First-principles data

Calculations on PbMn5Br12 (C2/m) with HSE yield a computed band gap with spin-orbit coupling of 3.84 eV.

With r2SCAN+rVV10, we obtain for C7H8S (P21/c) a formation energy of 0.0 eV per atom.

With r²SCAN, we obtain for Ag2 Sc1 Y1 (Fm-3m) a states at the Fermi level per eV per atom of its element (Y 4d) of 0.83, a states at the Fermi level per eV per atom of its element (Sc 3d) of 0.97 and a states at the Fermi level per eV per atom of its element (Ag 4d) of 0.062.

With HSE, we obtain for Cl6 Hg1 In1 V1 (C2) a sizes of the largest moments within atomic spheres (V) of 1.75 μB.

With r²SCAN, we obtain for Ga1 Ru2 Sc8 (Imm2) an elastic constant (C44) of 13.3 GPa, an elastic constant (C55) of 36.7 GPa and an elastic constant (C66) of 45.2 GPa.

With r²SCAN, we obtain for Cu5 Ti1 Zn4 (P4/mmm) a nearest neighbours (Cu–Zn) of 2.51 Å and a nearest neighbours (Ti–Cu) of 2.69 Å.

Calculations on La6SbTe3S2 (C2/m) with r2SCAN+rVV10 yield an electrons per atom (filled shells, La 5d) of 2.1, an electrons per atom (filled shells, La 4f) of 0.2, a band centre from the Fermi level (filled shells, La 4f) of -2.19 eV, an electrons per atom (filled shells, Sb 5s) of 1.4, a band centre from the Fermi level (filled shells, Sb 5s) of -9.40 eV and an electrons per atom (filled shells, Sb 5p) of 3.6.

With r²SCAN, we obtain for Al4 Au3 Pd1 Y2 (P-4m2) a width of hyperbolic range of 0.00 eV and a mean interband ε2 from 800 to 2500 nm of 32.

Calculations on Fe1 Ga1 Sc2 (P4/mmm) with r²SCAN yield a mean Bader basin volume (Sc) of 11.7 Å³, a mean Bader basin volume (Fe) of 22.4 Å³ and a mean Bader basin volume (Ga) of 25.1 Å³.

Calculations on La1 Pd2 Si3 (I4/mmm) with r²SCAN yield a reflectance (450 nm) of 45 %, a reflectance (550 nm) of 45 %, a reflectance (633 nm) of 48 % and a reflectance (650 nm) of 49 %.

With r²SCAN, we obtain for K2 Np1 O6 Tl3 (C2/m) a computed band gap of 0.9 eV.

With r2SCAN+U, we obtain for Cu1 Nb2 O6 (C2/m) a mean Bader basin volume (Cu) of 10.0 Å³, a mean Bader basin volume (Nb) of 9.5 Å³ and a mean Bader basin volume (O) of 13.3 Å³.

Calculations on Mg2 Sc1 Sn1 (P4/mmm) with r²SCAN yield a mean Bader basin volume (Sc) of 14.6 Å³, a mean Bader basin volume (Mg) of 12.9 Å³ and a mean Bader basin volume (Sn) of 46.4 Å³.

Calculations on TiPd5Sn (P4/mmm) with r²SCAN yield a shear modulus of 65.3 GPa, a Young's modulus of 172 GPa, a Poisson ratio of 0.32, a density of 9.99 g/cm³, a hydrostatic bulk modulus of 159 GPa and a universal anisotropy index of 0.55.

Calculations on Al1 Be1 Na3 O8 Si2 (P21212) with r²SCAN yield a distance to the next valence band of 0.00 eV.

Calculations on Ga1 Rh4 Sn3 Sr2 (P-4m2) with r²SCAN yield a permittivity at 633 nm (ε1) of -5.9 and a permittivity at 633 nm (ε2) of 14.

Calculations on Ca2 Pt1 Y1 (Amm2) with r²SCAN yield a nearest neighbours (Y–Pt) of 2.86 Å and a nearest neighbours (Ca–Pt) of 3.00 Å.

Calculations on Li4 Np1 O5 (I4/m) with HSE yield a computed least direct gap of 4.14 eV.

Calculations on Ag1 As2 F12 (P-1) with r2SCAN+rVV10 yield a mean Bader charge (Ag) of 1.37 e, a mean Bader charge (As) of 3.25 e and a mean Bader charge (F) of -0.66 e.

Calculations on SnCl4·5H2O (C2/c) with HSE yield a computed band gap of 4.9 eV.

With r2SCAN+rVV10, we obtain for Br1 I2 Pu1 (Immm) a nearest neighbours (Pu–Br) of 2.87 Å and a nearest neighbours (Pu–I) of 3.09 Å.

With r²SCAN, we obtain for La3InO6 (Cmc21) an electrons per atom (filled shells, La 5d) of 1.1, a band centre from the valence band top (filled shells, La 5d) of -1.74 eV, an electrons per atom (filled shells, La 4f) of 0.2, a band centre from the valence band top (filled shells, La 4f) of -0.89 eV, an electrons per atom (filled shells, In 5s) of 0.6 and a band centre from the valence band top (filled shells, In 5s) of -4.26 eV.

Calculations on Sr2PuHfO6 (C2/m) with r²SCAN yield a hole mass (normal to the bc plane) of 3.7 m_e, a hole mass (along c) of 20 m_e and a hole mass (along b) of 22 m_e.

With r2SCAN+rVV10, we obtain for Ca1 Sn3 Te4 (Cmmm) a mean Bader charge (Ca) of 1.45 e, a mean Bader charge (Sn) of 0.73 e and a mean Bader charge (Te) of -0.91 e.